Computed values

Q: What does TASK on r²SCAN+rVV10 geometries give for a shorted capacitor of polar (Pca21) Hf0.5Zr0.5O2 (001) between Mo(110) electrodes (8 cation planes thick, ordered alloy, bcc Mo strained to fit the film, abrupt single-domain model, polarization counted from cubic fluorite, with 1/2 O removed and 1/2 N added for each outermost cation at its top interface, at the top electrode) (remark: the same calculation in r2SCAN+rVV10 missed its lab check; includes any change in the interface's bonding)?
A: The change in the electron barrier on polarization switching (pointing away from the electrode minus toward it) is 0.04 eV.

Q: What does RPBE on r²SCAN+rVV10 geometries give for the TiN/o-Hf0.5Zr0.5O2/TiN stack in short circuit ((001)-oriented Pca2_1 film, Ti-terminated (111) electrodes) (8 cation planes thick, ordered alloy, rock-salt TiN strained to fit the film, abrupt single-domain model, polarization counted from cubic fluorite, with Y in place of all the outermost cations and 1/2 O removed for each outermost cation at its top interface, at the top electrode) (remark: the same calculation in r2SCAN+rVV10 missed its lab check; includes any change in the interface's bonding)?
A: The change in the electron barrier on polarization switching (pointing away from the electrode minus toward it) is 1.22 eV.

Q: What does LDA on r²SCAN+rVV10 geometries give for the HfN/o-Hf0.5Zr0.5O2/HfN stack in short circuit ((001)-oriented Pca2_1 film, Hf-terminated (111) electrodes) (8 cation layers, ordered alloy, rock-salt HfN strained to match the film, abrupt interfaces, single domain, polarization referenced to cubic fluorite) (remark: the same calculation in r2SCAN+rVV10 missed its lab check; the electrode is strained by up to 5.3%; includes any change in the interface's bonding)?
A: The change in the electron barrier on polarization switching (pointing away from the electrode minus toward it) is 0.45 eV.

Task: estimate the r²SCAN+rVV10 result for the TaN/o-Hf0.5Zr0.5O2/TaN stack in short circuit ((001)-oriented Pca2_1 film, Ta-terminated (111) electrodes) (8 cation planes thick, ordered alloy, rock-salt TaN strained to fit the film, abrupt single-domain model, polarization counted from cubic fluorite, with 1/2 F added for each outermost cation at its top interface, at the bottom electrode) (remark: this method missed its lab check; an electrode reconstructed; includes any change in the interface's bonding).
Answer: change in the electron barrier on polarization switching (pointing away from the electrode minus toward it) -0.78 eV and effective screening length -0.062 Å

Task: estimate the PBEsol with a finer k-mesh on r²SCAN+rVV10 geometries result for a shorted capacitor of polar (Pca21) Hf0.5Zr0.5O2 (001) between O-ended RuO2(100) electrodes (8 cation planes thick, ordered alloy, rutile RuO2 strained to fit the film, abrupt single-domain model, polarization counted from cubic fluorite, with 1/2 O added for each outermost cation at its top interface, at the bottom electrode) (remark: the same calculation in r2SCAN+rVV10 missed its lab check; sensitive to spin; includes any change in the interface's bonding).
Answer: change in the electron barrier on polarization switching (pointing away from the electrode minus toward it) 1.26 eV

Q: What does TASK on r²SCAN+rVV10 geometries give for a short-circuited Zr(0001)/ZrO2(001)/Zr(0001) capacitor with a polar Pca2_1 film (8 cation monolayers, misfit taken up by straining the hcp Zr, atomically abrupt interfaces, no domain walls, polarization referred to the cubic fluorite structure) (remark: the same calculation in r2SCAN+rVV10 missed its lab check; the electrode is strained by up to 6.2%; an electrode reconstructed; includes any change in the interface's bonding)?
A: The change in the electron barrier on polarization switching (pointing away from the electrode minus toward it) is 0.20 eV.

Task: estimate the TASK on r²SCAN+rVV10 geometries result for the TiN/o-HfO2/TiN stack in short circuit ((001)-oriented Pca2_1 film, Ti-terminated (111) electrodes) (8 cation planes thick, rock-salt TiN strained to fit the film, abrupt single-domain model, polarization counted from cubic fluorite, with 1/2 O removed and 1/2 F added for each outermost cation at its top interface, at the top electrode) (remark: the same calculation in r2SCAN+rVV10 missed its lab check; includes any change in the interface's bonding).
Answer: change in the electron barrier on polarization switching (pointing away from the electrode minus toward it) 0.44 eV

Task: estimate the PBEsol on r²SCAN+rVV10 geometries result for a short-circuited thin-film capacitor of (001)-oriented P4mm PbZr0.5Ti0.5O3 contacted by the SrO planes of two SrVO3(001) electrodes (17 cation planes, (Zr,Ti)O2 outer planes, ordered alloy, electrodes of cubic perovskite SrVO3 strained to the film lattice, abrupt interfaces and one polar domain) (remark: the same calculation in r2SCAN+rVV10 missed its lab check; sensitive to spin; carriers spilled into the film in r2SCAN+rVV10, so barriers and fields reflect a pinned band edge, not the interface; includes any change in the interface's bonding).
Answer: change in the electron barrier on polarization switching (pointing away from the electrode minus toward it) 1.67 eV

Task: estimate the LDA on r²SCAN+rVV10 geometries result for a shorted capacitor of polar (Pca21) Hf0.5Zr0.5O2 (001) between Ir(110) electrodes (8 cation planes thick, ordered alloy, fcc Ir strained to fit the film, abrupt single-domain model, polarization counted from cubic fluorite) (remark: the same calculation in r2SCAN+rVV10 missed its lab check; includes any change in the interface's bonding).
Answer: change in the electron barrier on polarization switching (pointing away from the electrode minus toward it) -0.35 eV

Task: estimate the PBEsol on r²SCAN+rVV10 geometries result for a short-circuited Cr(110)/HfO2(001)/Cr(110) capacitor with a polar Pca2_1 film (t = 8 cation planes, Cr (bcc) strained to film, abrupt, single-domain, P relative to Fm-3m fluorite) (remark: the same calculation in r2SCAN+rVV10 missed its lab check; the electrode is strained by up to 5.4%; sensitive to spin; includes any change in the interface's bonding).
Answer: change in the electron barrier on polarization switching (pointing away from the electrode minus toward it) -0.16 eV

Q: What does RPBE on r²SCAN+rVV10 geometries give for ferroelectric orthorhombic (Pca2_1) ZrO2(001) sandwiched between short-circuited Co-terminated CoSi2(001) electrodes (tFE = 8 cation layers, CoSi2 (fluorite type) strained to match the FE, single domain, abrupt electrode/FE interfaces, P = 0 for cubic fluorite) (remark: the same calculation in r2SCAN+rVV10 missed its lab check; includes any change in the interface's bonding)?
A: The change in the electron barrier on polarization switching (pointing away from the electrode minus toward it) is -1.44 eV.

Q: What does RPBE on r²SCAN+rVV10 geometries give for the bottom Pt(111) / wurtzite Al0.67Sc0.33N (0001) / top W(110) capacitor at short circuit (8 cation planes thick, ordered alloy with zigzag chains of the rarer cation, fcc Pt and bcc W strained to fit the film, abrupt single-domain model, at the bottom electrode) (remark: the same calculation in r2SCAN+rVV10 missed its lab check; an electrode reconstructed; includes any change in the interface's bonding)?
A: The change in the electron barrier on polarization switching (pointing away from the electrode minus toward it) is -0.40 eV.